| Formula | Symmetry | System | Functional | Average displacement of first-nearest-neighbor atoms away from the defect site [angstrom] | Maximum host-atom displacement Δr_max [angstrom] |
|---|---|---|---|---|---|
| HfZrIr4Zn2 | P4/mmm | neutral Zr-site vacancy, 32-atom cell | DFT-r2SCAN | -0.082 | 0.082 |